- NaBiSe₂ (#160), neutral native selenium interstitial, 32-atom cell: DFT (LDA) total magnetic moment per cell 2 μ_B, maximum site-projected spin moment 0.858 μ_B
- Hg₆SSe₂Te₃ (#156), neutral vacancy on the selenium sublattice (site 2 of 2), 36-atom cell: PBE0 (remark: doubtful) total magnetic moment per cell 0.500 μ_B, maximum site-projected spin moment 0.103 μ_B
- Ga₃AlP₃As (#160), neutral vacancy on the phosphorus sublattice (site 2 of 3), 32-atom cell: DFT-PBE (remark: doubtful) total magnetic moment per cell 0.126 μ_B, maximum site-projected spin moment 0.011 μ_B
- TiMnO₃-II, neutral vacancy on the manganese sublattice, 40-atom cell: DFT-PBE total magnetic moment per cell 3 μ_B, maximum site-projected spin moment 4.534 μ_B
- RbLuO₂ (#166), neutral hydrogen interstitial, 28-atom cell: r²SCAN+D4 total magnetic moment per cell 1 μ_B, maximum site-projected spin moment 0.076 μ_B
- cubic CaF₂, neutral vacancy on the fluorine sublattice, 24-atom cell: r²SCAN+D3(BJ)-ATM total magnetic moment per cell 1 μ_B, maximum site-projected spin moment 0.030 μ_B
- SiO₂ (#5), gallium substitutional on silicon (site 2 of 3), 1 in 8: DFT-PBE total magnetic moment per cell 1 μ_B, maximum site-projected spin moment 0.160 μ_B
- β-Si3N4 (P63/m), neutral N vacancy (site 2 of 2), 28-atom cell: PW91 total magnetic moment per cell 1 μ_B, maximum site-projected spin moment 0.203 μ_B
- MoSe2, neutral Mo vacancy in a sheet, under -1% of biaxial strain in its plane, 36-atom cell: DFT-PBE total magnetic moment per cell 2.001 μ_B, maximum site-projected spin moment 0.118 μ_B
- SnGe₃Si₂N₈ (#6), neutral vacancy on the nitrogen sublattice (site 3 of 8), 42-atom cell: DFT (LDA) (remark: doubtful: the moment doesn't fit the electron count, so bands are partly filled on this k-mesh) total magnetic moment per cell 0.551 μ_B, maximum site-projected spin moment 0.069 μ_B
- 2H-MoS2 (P63/mmc), neutral Mo vacancy, 24-atom cell: DFT (LDA) (remark: doubtful: the moment doesn't fit the electron count, so bands are partly filled on this k-mesh) total magnetic moment per cell 1.868 μ_B, maximum site-projected spin moment 0.215 μ_B
- matlockite-type BaFCl, neutral vacancy on the barium sublattice, 24-atom cell: DFT-PBEsol total magnetic moment per cell 2 μ_B, maximum site-projected spin moment 0.140 μ_B
- CoNiTi₂O₆ (#146), iron substitutional on cobalt, 1 in 4: DFT-r2SCAN total magnetic moment per cell 21 μ_B, maximum site-projected spin moment 3.573 μ_B
- O3-NaRhO₂ (#166), magnesium substitutional on sodium, under -3% of biaxial strain in the (0001) plane, 25% Mg: DFT-PBEsol (remark: doubtful) total magnetic moment per cell 1 μ_B, maximum site-projected spin moment 0.748 μ_B
- Sn₂PtS₄Se₂ (#164), phosphorus substitutional on sulfur (next to 3 Sn), 1 in 16: vdW-DF-cx (remark: doubtful) total magnetic moment per cell 0.333 μ_B, maximum site-projected spin moment 0.047 μ_B
- Al₂NP (#156), neutral vacancy on the phosphorus sublattice, under -2% of biaxial strain in the (0001) plane (on the ordered crystal's own axes), 36-atom cell: PW91 total magnetic moment per cell 1.044 μ_B, maximum site-projected spin moment 0.457 μ_B
- MoTe₂, antimony substitutional on tellurium in a sheet, 7.14% Sb: DFT-PBEsol (remark: doubtful: the moment doesn't fit the electron count, so bands are partly filled on this k-mesh) total magnetic moment per cell 0.732 μ_B, maximum site-projected spin moment 0.067 μ_B
- Mg4ZnO5 (C2/m), Cu substituting for Mg (site 2 of 2), 1 in 20: PBE+U total magnetic moment per cell 1 μ_B, maximum site-projected spin moment 0.699 μ_B
- ZnGeN2 (P3m1), C substituting for N (next to 1 Ge and 3 Zn), 1 in 18: DFT-PBEsol (remark: doubtful: the moment doesn't fit the electron count, so bands are partly filled on this k-mesh) total magnetic moment per cell 0.700 μ_B, maximum site-projected spin moment 0.092 μ_B
- GeSi2N4 (Pm), neutral N vacancy (site 8 of 8), 28-atom cell: DFT-PBE (remark: doubtful) total magnetic moment per cell 0.302 μ_B, maximum site-projected spin moment 0.050 μ_B
- AgNO₃ (#161), neutral vacancy on the nitrogen sublattice, 40-atom cell: DFT-PBE (remark: doubtful) total magnetic moment per cell 1 μ_B
- ScAlB₂N₄ (#6), neutral vacancy on the aluminum sublattice, 32-atom cell: DFT-PBEsol total magnetic moment per cell 1.024 μ_B, maximum site-projected spin moment 0.197 μ_B
- Na2BrF (P4/mmm), O substituting for Br, 1 in 8: DFT-PBE total magnetic moment per cell 1 μ_B, maximum site-projected spin moment 0.482 μ_B
- InGaO3 (R-3), N substituting for O, 1 in 24: r²SCAN+D4 total magnetic moment per cell 1 μ_B, maximum site-projected spin moment 0.620 μ_B
- Sc₂Au₂SnGe (#115), zirconium substitutional on scandium (site 2 of 2), 1 in 8: r²SCAN+rVV10 (remark: doubtful) total magnetic moment per cell 0.280 μ_B, maximum site-projected spin moment 0.023 μ_B
- GaAl₃O₆ (#146), neutral vacancy on the gallium sublattice, 40-atom cell: DFT (LDA) total magnetic moment per cell 3 μ_B, maximum site-projected spin moment 0.421 μ_B
- Si₂N₂O (#36), antimony substitutional on silicon, 1 in 12: DFT-PBE total magnetic moment per cell 1 μ_B, maximum site-projected spin moment 0.493 μ_B
- SnPb₂Si₃Ge₆ (#157), neutral vacancy on the lead sublattice, 36-atom cell: r²SCAN+rVV10 (remark: doubtful) total magnetic moment per cell 0.002 μ_B
- Mg₂Cd₄Se₃Te₃ (#156), gallium substitutional on cadmium (site 2 of 4), 1 in 12: DFT-PBE (remark: doubtful: the moment doesn't fit the electron count, so bands are partly filled on this k-mesh) total magnetic moment per cell 0.669 μ_B, maximum site-projected spin moment 0.149 μ_B
- Mg₂GeSiN₄ (#4), bismuth substitutional on magnesium (site 1 of 2), 1 in 8: r²SCAN+D3(BJ) total magnetic moment per cell 1 μ_B, maximum site-projected spin moment 0.116 μ_B
- Al5P2As3 (R3m), neutral P vacancy (site 1 of 2), 40-atom cell: DFT-PBE (remark: doubtful: the moment doesn't fit the electron count, so bands are partly filled on this k-mesh) total magnetic moment per cell 0.778 μ_B, maximum site-projected spin moment 0.043 μ_B
- Zr3SiO8 (P-43m), neutral Si vacancy, 48-atom cell: DFT-r2SCAN total magnetic moment per cell 4.001 μ_B, maximum site-projected spin moment 0.685 μ_B